formula  symmetry  case  measured  method  remark  result
monoclinic intermetallic Ta₅W₂  C2/m, #12  -  -  DFT-HSE06  -  lowest Γ-point phonon frequency excluding acoustic modes (imaginary reported as negative) 99.87 1/cm
monoclinic MnIn₂S₂Se₂  C2, #5  magnetic ordering: UUD  -  LDA+U  -  total magnetic moment per atom 0.24 μB/atom
CsRbCdFeH6  P3m1  on the lattice of CsRbMgFeH6  -  rSCAN  -  conduction-band effective mass 1.67 mₑ
chalcopyrite AgGaSe2  I-42d  +0.75% shear strain between [110] and [001]  -  DFT-r2SCAN  -  conduction-band effective mass 0.10 mₑ
tetragonal NbVO₅ (niobium vanadium oxide)  P4/nmm, #129  -  -  DD-PBE0  -  calculated energy gap 3.19 eV
BaAl2HfO6  R-3  -  -  vdW-DF2  -  heat of formation -3.40 eV atom⁻¹
cubic intermetallic CrGa  Pm3̄m, #221  [111] axis strained by +1.6%, remaining dimensions unchanged  -  AM05  -  total magnetic moment per atom 0.00 μB/atom
rhombohedral AlBSb₂  R3m, #160  biaxially strained by +0.75% in the (101̄0) plane  -  DFT-r2SCAN  -  unit-cell parameter c 40.71 Å; mass density 4.870 g/cm³; mean distance to the closest neighbouring atom 2.419 Å; minimum first-shell coordination distance d_min of Sb 2.289 Å; longest Sb–neighbour distance in the first coordination sphere 2.697 Å; strain component in the direction normal to (101̄0) -0.397 %
trigonal CsHgInCl₆ (cesium mercury indium chloride)  P312, #149  -  -  TPSSh  -  calculated minimum vertical band gap 3.822 eV
rhombohedral intermetallic Sc₄RhCo₂Hg  R3̄m, #166  biaxially strained by -1.2% in the (0001) plane  -  DFT-PBEsol  -  strain component in the direction normal to (0001) 1.319 %
trigonal LiRhSe₂ (lithium rhodium selenide)  P3̄m1, #164  -  -  DFT-PBEsol  -  single-crystal elastic constant C13 38.54 GPa; single-crystal elastic constant C33 64.79 GPa; single-crystal elastic constant C44 32.87 GPa; isotropic Poisson ratio (VRH) 0.261; polycrystalline longitudinal elastic wave velocity v_l 4.183 km s⁻¹; transverse elastic wave velocity in the polycrystal 2.380 km s⁻¹
cubic SnO₂ (tin oxide)  Fd3̄m, #227  -1.2% strain applied along the [110] axis  SnO2 (P42/mnm): band gap 3.6 eV (n-type)  BLYP  -  calculated minimum vertical band gap 1.369 eV
orthorhombic CH₃Br  Cmc2₁, #36  -  -  r2SCAN-L  doubtful: it includes the strain energy of another functional's geometry  heat of formation -0.27 eV atom⁻¹
trigonal NbSn₃SSe₇  P3m1, #156  -  -  rVV10  -  single-crystal elastic constant C33 38.11 GPa; single-crystal elastic constant C44 10.02 GPa; isotropic Poisson ratio (VRH) 0.273
CrB-type VB  -  -2.25% strain applied along the [100] axis  unstrained VB (Cmcm): band gap 0 eV (metallic, no gap)  PBEsol+DMFT  -  calculated energy gap 0.00 eV
trigonal BeCdHgS₃ (beryllium cadmium mercury sulfide)  P3m1, #156  -  -  DFT-PBEsol  -  Θ_D (elastic) 230.7 K
SrAg3Ga2  P6/mmm  -  -  DFT-r2SCAN  -  length of lattice vector a 5.791 Å; unit-cell parameter c 4.308 Å; mass density 7.308 g/cm³; mean distance to the closest neighbouring atom 2.829 Å
CrPt9Ag2  P4/mmm  spins alternating (110) planes  -  DFT-PBEsol  -  volume per atom 15.0 Å3/atom
tetragonal Cd₂Be₃S₅ (cadmium beryllium sulfide)  I4̄m2, #119  -  -  DFT-HSE06  -  calculated minimum vertical band gap 3.506 eV; directionally averaged hole effective mass (harmonic mean) 0.496 mₑ
rhombohedral CuVF₆ (copper vanadium fluoride)  R3̄, #148  -  -  DFT-PBEsol  doubtful  directionally averaged hole effective mass (harmonic mean) 1.182 mₑ
monoclinic Sr₂LaTaO₆ (strontium lanthanum tantalum oxide)  C2/m, #12  biaxially strained by -3% in the (001) plane  -  MACE-MPA-0 (machine-learned potential)  -  volume per atom 15.1 Å3/atom
Ba2ZrGeO6  P4/mmm  -  -  GW (G0W0@HSE06)  -  onset of the high-absorption region (α ≥ 10/μm) 6.564 eV; reflectance R at λ = 589 nm 10.97 %; real part of the complex refractive index at 589 nm 1.991; Im(ñ) at 589 nm 0.000; real part of the complex refractive index at 193 nm 2.536; Im(ñ) at 193 nm 0.100
tetragonal La₂MnZnAs₂S₂  P4̄m2, #115  biaxially strained by +1% in the (100) plane  -  DFT-PBEsol  -  volume per atom 22.2 Å3/atom
orthorhombic SnTe (tin telluride)  Pnma, #62  +1% strain applied along the [010] axis  -  r2SCAN+rVV10  -  longest Te–neighbour distance in the first coordination sphere 3.000 Å; average transverse strain -0.413 %